full-Heusler TaFe₂Al, (110) plane strained biaxially by +1.6% | PBEsol (remark: without LO-TO splitting) | highest-frequency Γ mode without LO–TO splitting 348 cm-1
W₂Cr₃Si in Amm2 | PBEsol | bulk modulus K 271 GPa